Calculated properties

According to r²SCAN, tetragonal Th2Ga (space group I4/mcm) has an average DOS within approximately ±0.4 eV of the Fermi level of 0.982 states/eV per atom.